Computed values

At the DFT (LDA) level, a (11-20) thin film of CTa2 (thickness ≈ 8 Å, Nb substituted for the outermost Ta) shows a work function Φ of 3.7 eV. According to r2SCAN+D4, the BaMgO2 (100) surface (P4/nmm) (thickness t = 11.8 Å) has an E_vac − E_VBM of 4.2 eV. At the DFT (r2SCAN) level, Ag substituting for In (next to 4 Au and 2 Ni) in NiAu5In4 (P-1) (1 in 12) shows a density of electronic states g(E) within roughly 0.4 eV on either side of the Fermi level of 0.371 states/eV per atom. According to hybrid DFT (HSE06), a neutral missing Al atom (VAl) (12-fold site) in TiIrAl5 (P4/mmm) (supercell size: 28 atoms) has a density of electronic states g(E) within roughly 0.4 eV on either side of the Fermi level of 0.302 states/eV per atom.